Computed values

When an ordered monolayer of the carboxylic acid C12H22O2 (R-COOH → RCOO* + H*, R = undec-10-enyl, H* on a surface anion) on bare wurtzite ZnO(10-10) is calculated with BEEF-vdW on rev-vdW-DF2 geometries (remark: not checked against measurements; a small difference, which magnifies errors), the energy change per molecule added on taking the packing density from 2.98 to 3.98 per nm² (negative if energy is released) is -1.4 eV and the energy change per molecule added on taking the packing density from 3.98 to 4.47 per nm² (negative if energy is released) is -3.0 eV.

When an O atom (bonded to 1 In and 2 Ga; 3.32 Å from the defect) at an O vacancy (charge +2; the missing O was bonded to 3 Ga; nearest metals Ga at 2.1 Å, Ga at 2.4 Å, Ga at 2.5 Å, In at 3.2 Å and Ga at 3.3 Å) in amorphous indium gallium oxide with an atomic In:Ga ratio of 1:2 is calculated with r2SCAN (remark: such values missed their lab check; a learned potential made the glass), the oxygen-17 quadrupolar coupling C_Q is 4.18 MHz and the electric field gradient asymmetry parameter is 0.84.

We ran r2SCAN on HSE06 geometries on the zirconium-fluorine pair (Zr(Hf)–F(O)) in polar orthorhombic hafnia [No. 29] (charge 0, spin 1/2, on the O site with 3 Hf at a mean 2.10 Å, about C1 symmetry, nucleus: Zr with 6 O at 2.10 to 2.38 Å and 1 F at 2.21 Å, part of the defect and with the most spin) (remark: not checked against measurements; the electron may be partly the host's own) and found that its ⁹¹Zr nuclear quadrupole coupling constant (NQCC) is 23.8 MHz.

When an O vacancy (charge +2; 0.6 Å into the amorphous SiO2 from the interface; nearest its centre are O at 1.6 Å, Si at 1.8 Å and O at 1.9 Å) in a stack of m-phase HfO2(001) on an amorphous SiO2 layer is calculated with PBEsol on HSE06 geometries (remark: atoms' shifts narrowly missed their lab check; one small model of the interface; atoms move off their sites), the defect-induced O 1s BE shift in the initial-state approximation (one atom, 3.2 Å from the defect center) is 0.73 eV, the mean defect-induced chemical shift of the silicon 2p binding energy (initial state, 2 atoms at 3.3 Å from the defect centre) is 0.65 eV, the defect-induced Hf 4f BE shift in the initial-state approximation (one atom, 3.4 Å from the defect center) is 1.07 eV and the defect-induced Si 2p BE shift in the initial-state approximation (one atom, 3.4 Å from the defect center) is 0.60 eV.

We ran rev-vdW-DF2 on HCN* → CN* + H*, Al/Cu-terminated θ-CuAl2(101) (remark: this method missed its lab check; a much lower path may exist) and found that its barrier height from the adsorbed reactant to the transition state is 1.47 eV and its apparent activation energy relative to the gas-phase reactant is -0.03 eV.

When an osmium-for-silicon substitution (Os(Si)) in molybdenum disilicide [No. 139] is calculated with r2SCAN (remark: not checked against measurements; may not be converged with the cell's size), the defect formation energy of dissolved Os, chemical potentials fixed by bulk Os and bulk Si is 4.11 eV.

When S grain boundary diffusion along the Σ9 (114)[1-10] symmetric tilt boundary in fcc Rh is calculated with r2SCAN (remark: this method missed its lab check), the activation energy for diffusion along [1-10] (including any defect formation energy) is 1.01 eV, the activation energy for diffusion along [22-1] (including any defect formation energy) is 2.15 eV, the activation energy in the easiest direction minus the bulk value is -1.16 eV and the activation energy in the easiest direction minus the bulk value, plus the segregation energy is -2.17 eV.

When hydrogen interstitial (H_i) in amorphous In-Zn oxide with In:Zn = 1:3 (electron chemical potential at the CBM, ½H2 as the reservoir) is calculated with HSE06 (relaxed in HSE06) (remark: a learned potential made the glass; not checked against measurements), the SD of E_form over sites (charge state +1) is 0.22 eV.

We ran r2SCAN with half a core hole on an O atom (neighbours Ga at 1.87 Å (which has 4 O), Ga at 1.91 Å (4 O), Ga at 1.92 Å (3 O); 3.22 Å from the defect) at an O vacancy (charge 0; the missing O was bonded to 3 Ga; nearest metals Ga at 1.4 Å, Ga at 1.7 Å, Ga at 2.5 Å, Ga at 3.3 Å and Ga at 3.4 Å) in non-crystalline Ga2O3 (remark: such values missed their lab check; a learned potential made the glass) and found that its shift in the O K-edge absorption threshold with respect to the same atom without the defect is -0.83 eV and its defect-induced shift of the same atom's O K-edge absorption centroid is -0.06 eV.

We ran r2SCAN on the vacancy-zinc pair (V(Ga)–Zn(Ga)) in IGZO [No. 10] (ordered cations, spin moment of 3 μB in the +1 charge state and 2 μB in the 0 charge state, with the +1 state in a metastable geometry) (remark: the same atoms are lower as another defect; one charge would lose its carrier to a band; such values missed their lab check) and found that its ΔE_rel at q = 0, initial geometry q = +1 is 0.39 eV.

When the aqueous cleavage of the Si-N bond of Si(NH2)F2-NHSiH3 (a cluster model of silicon nitride) by two HF (3 further explicit waters, etchant at 1 mol/L, its parts already together, associative path) is calculated with PBE0-D3(BJ)/SMD//B3LYP-D4 (remark: this method missed its lab check; the change with temperature is unreliable; probably overstates the barrier, as another protonated group would leave first; rough, as its top isn't a saddle; ωB97M-V's Si-N barriers are far below those from measured etch rates), the lg(k/s⁻¹) per bond from Eyring theory at 80 °C and c(preassociated etchant) = 1 mol/L is 5.9.

We ran PBEsol on rescaled r2SCAN geometries on one additional He atom incorporated in an amorphous Ti37Al27C36 matrix (mean over cells, most stable site half filled in equilibrium with ideal He gas) (remark: not checked against measurements; a site's energy may be too low, if the glass itself settled; a cell of the glass isn't fully settled; a most stable site has a host atom moved to another place, and a lower one may have been missed; a learned potential made the glass) and found that its log₁₀(p/bar) of the gas at 25 °C is 29.9, its log₁₀(p/bar) of the gas at 100 °C is 25.1 and its log₁₀(p/bar) of the gas at 400 °C is 16.6.

When bromine-doped 2H-WSe2 (P63/mmc) at a doping concentration of 2.0×10²¹ cm⁻³ (6.25% of Se sites) (bulk layered compound, periodic impurities in the neutral charge state, lattice vectors from r2SCAN+rVV10 before doping, SOC off) is calculated with TASK on r2SCAN+rVV10 geometries (remark: not checked against measurements; the sampled k-points may miss some valleys), the Fermi level relative to the conduction band minimum of the undoped host at the same electron concentration with a jellium background is 0.233 eV.

When aqueous [Fe(C3H2O4)3]³⁻ (octahedral, sextet, ligand bound by 6 carboxyl O; ligand, in any protonation state: malonate) is calculated with B3LYP-D4/C-PCM with no outer waters, the zero-point vibrational energy is 427.2 kJ/mol and the coordination number of Fe is 6.

When the one-electron reduction of aqueous [WOF3(OH)(H2O)] to [WOF3(OH)(H2O)]⁻ is calculated with PBE0-D3(BJ)/SMD//B3LYP-D4 with no outer waters and a literature proton hydration energy (remark: the same calculation in ωB97M-V/SMD missed its lab check; the method's mean absolute error on like measurements is 0.38 V), the E° vs SHE is -0.37 V.

When interstitial Co in 2H-MoTe2 [P63/mmc] is calculated with r2SCAN+rVV10, the Co–Mo nearest-neighbour bond length for charge 0 is 2.34 angstrom and the Co–Mo nearest-neighbour bond length for charge -1 is 2.34 angstrom.

We ran r2SCAN+rVV10 on the reaction Si-O + HCl → Si-Cl + H-O of one molecule with one Si-O bond in amorphous SiOₓ with x = 1.5 (modelled as Si44O66) (at one 1.63 Å bond picked as typical, with the attacked Si bonded to 3 O and 1 Si, and the leaving O to 2 Si at an angle of 146° to the bond, at the transition state) (remark: the glass is a bond-switching model; the attacked bond doesn't fully break) and found that its d(Si–O) between the attacked and leaving atoms is 1.87 angstrom, its distance of the molecule's chlorine atom from the attacked silicon atom is 2.54 angstrom, its separation between the incoming molecule's Cl and the transferred H is 2.60 angstrom and its distance between the leaving-group oxygen and the transferring hydrogen is 0.98 angstrom.

When thermal Pt ALD on a Pt(111) surface with CpPtMe3 as precursor and HCHO as co-reactant (doses: 10 Pa for 2 s then 100 Pa for 10 s, with 5 s purges) is calculated with a mean-field microkinetic model on optB88-vdW//rev-vdW-DF2 (worse than guessing on published processes) (remark: this model missed its lab check; the precursor already loosens a ligand as it lands; the model has no sink for the precursor's carbon, so any that stays limits growth; no growth of Pt, with solid C favoured; that may be false, as this functional puts deposition too far uphill), the net growth per cycle (GPC) of Pt at 100 °C is 0.00 atoms/nm², the net growth per cycle (GPC) of Pt at 200 °C is 0.00 atoms/nm², the net growth per cycle (GPC) of Pt at 300 °C is 0.00 atoms/nm² and the net growth per cycle (GPC) of Pt at 400 °C is 0.00 atoms/nm².

We ran HSE06 ΔSCF on r2SCAN geometries on the lithium-platinum pair (Li(i)–Pt(Si)) in diamond cubic silicon (charge +1, atom: Si with 1 Pt at 2.36 Å, 3 Si at 2.38 Å and 1 Li at 2.68 Å, 2.4 Å from the defect) (remark: such values missed their lab check; the ground state's spin is unsure; one k-point can split like atoms by about 0.3 eV; the frozen core may make Si's shifts 10 to 20% too large) and found that its Si 2p binding energy shift with respect to the pristine bulk is 0.56 eV.

When one impact of a neutral 25 eV He atom on rearranged form of amorphous Si3N4 with F and NH (incident along the normal, on a line that passes 1.77 Å from H 0.7 Å above the top and 1.30 Å from N at the top, slab at 0 K, depths below the host's highest atom, negative above it) is calculated with r2SCAN molecular dynamics (remark: one trajectory, not a mean; a learned potential made the glass), the E_kin of the slab at 11.9 fs is 1.55 eV, the E_kin of the slab at 13.1 fs is 2.64 eV, the E_kin of the slab at 27.5 fs is 3.40 eV, the E_kin of the slab at 42.1 fs is 4.91 eV, the E_kin of the slab at 55 fs is 5.79 eV and the E_kin of the slab at 70.4 fs is 5.16 eV.

We ran HISS on a Si dangling bond (backed by three C) with added NH2 near the interface of nitrided SiO2 on the polar faces of 4H-SiC (0.7 Å into the 4H-SiC from interface 1, the Si face, (0001), of 4H-SiC against nitrided SiO2) (remark: one site in one model; a metastable level in HSE06; a lower structure may be missing; the passivant also bonds to other atoms; its rebonding leaves an atom further out short of a bond; its depth differs with its charge; the same calculation in HSE06 missed its lab check) and found that its position of the +2/+1 charge transition level relative to the valence-band maximum of 4H-SiC is 2.00 eV.

We ran LAK on r2SCAN geometries on a Ga atom (bonded to 4 O; 3.19 Å from the defect) at an O vacancy with one H 2.8 Å away (charge -1; as H on metal; the missing O was bonded to 3 Ga; the metals nearest to the vacant site are Ga at 1.5 Å, Ga at 1.7 Å, Ga at 2.2 Å, Ga at 3.2 Å and Ga at 3.3 Å) in amorphous indium gallium oxide with an atomic In:Ga ratio of 1:5 (remark: such values missed their lab check; a learned potential made the glass; metals trap two of the electrons, and in HSE06 such forms are almost never as stable as charge +1) and found that its ⁷¹Ga QCC (C_Q) is -15.9 MHz.

When N on O's site in amorphous In-Ga-Zn oxide (In:Ga:Zn = 2:2:1) (at an O site originally bonded to Ga at 1.86 Å, Ga at 1.92 Å, In at 2.17 Å) is calculated with HSE06 (remark: a learned potential made the glass; not checked against measurements, and a related check on crystals missed; the RPA puts such levels lower in energy; one site in one model), the charge-state transition level (1+/1-) under the CBM is 0.92 eV.

We ran r2SCAN on HSE06 geometries on the hafnium-carbon pair (Hf(Zr)–C(O)) in monoclinic zirconium dioxide [No. 14] (charge +1, spin 1/2, on the O site with 3 Zr at a mean 2.09 Å, about C1 symmetry, nucleus: C with 1 O at 1.44 Å, 1 Zr at 2.15 Å and 1 Hf at 2.22 Å, part of the defect and with the most spin) (remark: in a test radical the isotropic part was over 25% off the all-electron value) and found that its isotropic ¹³C hyperfine coupling constant is 151 MHz and its dipolar part of the ¹³C hyperfine interaction, (A∥ − A_iso)/2 is 64.3 MHz.